formula  space group  case  method  result
Nb₃RhSrK₃O₁₂  Amm2, orthorhombic  double counting: following, bands: r2scan, kelvin: 600  r²SCAN+DMFT at 600 K, paramagnetic  DMFT spectral gap in the paramagnetic state 0.0 eV; m*/m_band (DMFT) 1.39; γ per formula unit (DMFT) 10.2 mJ/(mol K²); maximum persistent local magnetic moment along one axis in the paramagnetic state (DMFT) 0.33 Bohr magnetons; largest DMFT instantaneous on-site magnetic moment (z component) 1.34 Bohr magnetons
Pd₂Ni  P-3m1, trigonal  double counting: fixed, bands: pbesol, kelvin: 600  PBEsol+DMFT at 600 K with a fixed double counting, paramagnetic  DMFT spectral gap in the paramagnetic state 0.0 eV; m*/m_band (DMFT) 1.90; γ per formula unit (DMFT) 32.4 mJ/(mol K²); maximum persistent local magnetic moment along one axis in the paramagnetic state (DMFT) 0.70 Bohr magnetons; largest DMFT instantaneous on-site magnetic moment (z component) 1.08 Bohr magnetons
VMn4B3  I4/mcm  double counting: fixed, bands: r2scan, kelvin: 600  r²SCAN+DMFT at 600 K with a fixed double counting, paramagnetic  DMFT spectral gap in the paramagnetic state 0.0 eV; maximum persistent local magnetic moment along one axis in the paramagnetic state (DMFT) 0.73 Bohr magnetons; largest DMFT instantaneous on-site magnetic moment (z component) 2.04 Bohr magnetons
Pd₃NiS  R-3c, rhombohedral  double counting: fixed, bands: pbesol, kelvin: 600  PBEsol+DMFT at 600 K with a fixed double counting, paramagnetic  DMFT spectral gap in the paramagnetic state 0.0 eV; m*/m_band (DMFT) 1.88; γ per formula unit (DMFT) 21.9 mJ/(mol K²); maximum persistent local magnetic moment along one axis in the paramagnetic state (DMFT) 0.47 Bohr magnetons; largest DMFT instantaneous on-site magnetic moment (z component) 1.04 Bohr magnetons
RhVGe  Pnma, orthorhombic  double counting: fixed, bands: r2scan, kelvin: 600  r²SCAN+DMFT at 600 K with a fixed double counting, paramagnetic  DMFT spectral gap in the paramagnetic state 0.0 eV; maximum persistent local magnetic moment along one axis in the paramagnetic state (DMFT) 0.98 Bohr magnetons; largest DMFT instantaneous on-site magnetic moment (z component) 2.14 Bohr magnetons
Pd₅Se  C2/m, monoclinic  -  PBEsol+DMFT at 600 K with a fixed double counting, paramagnetic  DMFT spectral gap in the paramagnetic state 0.0 eV; m*/m_band (DMFT) 1.11; γ per formula unit (DMFT) 12.3 mJ/(mol K²); largest DMFT instantaneous on-site magnetic moment (z component) 0.71 Bohr magnetons; maximum persistent local magnetic moment along one axis in the paramagnetic state (DMFT) 0.06 Bohr magnetons
Be₃Fe₄Si  I4/mcm, tetragonal  double counting: fixed, bands: pbesol, kelvin: 600  PBEsol+DMFT at 600 K with a fixed double counting, paramagnetic  DMFT spectral gap in the paramagnetic state 0.0 eV; m*/m_band (DMFT) 2.12; γ per formula unit (DMFT) 71.4 mJ/(mol K²); maximum persistent local magnetic moment along one axis in the paramagnetic state (DMFT) 0.81 Bohr magnetons; largest DMFT instantaneous on-site magnetic moment (z component) 1.81 Bohr magnetons
NbFeTe₂  Pmna, orthorhombic  double counting: fixed, kelvin: 600  PBEsol+DMFT at 600 K with a fixed double counting, paramagnetic  DMFT spectral gap in the paramagnetic state 0.0 eV; m*/m_band (DMFT) 2.60; γ per formula unit (DMFT) 38.4 mJ/(mol K²); maximum persistent local magnetic moment along one axis in the paramagnetic state (DMFT) 1.50 Bohr magnetons; largest DMFT instantaneous on-site magnetic moment (z component) 2.18 Bohr magnetons
Ni₃Fe₃LiP₄  P-6m2, hexagonal  double counting: fixed, kelvin: 600  PBEsol+DMFT at 600 K with a fixed double counting, paramagnetic  DMFT spectral gap in the paramagnetic state 0.0 eV; m*/m_band (DMFT) 1.90; γ per formula unit (DMFT) 44.5 mJ/(mol K²); maximum persistent local magnetic moment along one axis in the paramagnetic state (DMFT) 0.80 Bohr magnetons; largest DMFT instantaneous on-site magnetic moment (z component) 1.88 Bohr magnetons
L21 GaTiFe₂  -  double counting: fixed, bands: pbesol, kelvin: 600  PBEsol+DMFT at 600 K with a fixed double counting, paramagnetic  DMFT spectral gap in the paramagnetic state 0.0 eV; m*/m_band (DMFT) 1.67; γ per formula unit (DMFT) 22.1 mJ/(mol K²); maximum persistent local magnetic moment along one axis in the paramagnetic state (DMFT) 0.56 Bohr magnetons; largest DMFT instantaneous on-site magnetic moment (z component) 1.83 Bohr magnetons
ordered K₀.₅Na₀.₅TiTe₂  P2/c, monoclinic  double counting: fixed, bands: r2scan, kelvin: 600  r²SCAN+DMFT at 600 K with a fixed double counting, paramagnetic  DMFT spectral gap in the paramagnetic state 0.0 eV; maximum persistent local magnetic moment along one axis in the paramagnetic state (DMFT) 0.85 Bohr magnetons; largest DMFT instantaneous on-site magnetic moment (z component) 1.63 Bohr magnetons
BeMn₆Nb₆Si₅  P-62m, hexagonal  double counting: fixed, bands: r2scan, kelvin: 600  r²SCAN+DMFT at 600 K with a fixed double counting, paramagnetic  DMFT spectral gap in the paramagnetic state 0.0 eV; maximum persistent local magnetic moment along one axis in the paramagnetic state (DMFT) 0.66 Bohr magnetons; largest DMFT instantaneous on-site magnetic moment (z component) 2.12 Bohr magnetons
Cu₅Co₃  P4/nmm, tetragonal  -  PBEsol+DMFT at 600 K with a fixed double counting, paramagnetic  DMFT spectral gap in the paramagnetic state 0.0 eV; m*/m_band (DMFT) 2.13; γ per formula unit (DMFT) 56.1 mJ/(mol K²); largest DMFT instantaneous on-site magnetic moment (z component) 1.64 Bohr magnetons; maximum persistent local magnetic moment along one axis in the paramagnetic state (DMFT) 0.91 Bohr magnetons
SnInMn₂Ti₄  P-4m2, tetragonal  double counting: fixed, bands: pbesol, kelvin: 600  PBEsol+DMFT at 600 K with a fixed double counting, paramagnetic  DMFT spectral gap in the paramagnetic state 0.0 eV; m*/m_band (DMFT) 1.93; γ per formula unit (DMFT) 50.2 mJ/(mol K²); long-time local moment from DMFT 1.75 Bohr magnetons; DMFT local moment μ_loc (instantaneous) 2.74 Bohr magnetons
VTiMg₂N₄  I-4m2, tetragonal  double counting: fixed, bands: r2scan, kelvin: 600  r²SCAN+DMFT at 600 K with a fixed double counting, paramagnetic  DMFT spectral gap in the paramagnetic state 0.0 eV; m*/m_band (DMFT) 1.44; maximum persistent local magnetic moment along one axis in the paramagnetic state (DMFT) 0.47 Bohr magnetons; largest DMFT instantaneous on-site magnetic moment (z component) 1.68 Bohr magnetons
ZnCo  C222₁, orthorhombic  -  r²SCAN+DMFT at 600 K with a fixed double counting, paramagnetic  DMFT spectral gap in the paramagnetic state 0.0 eV; largest DMFT instantaneous on-site magnetic moment (z component) 1.47 Bohr magnetons; maximum persistent local magnetic moment along one axis in the paramagnetic state (DMFT) 0.60 Bohr magnetons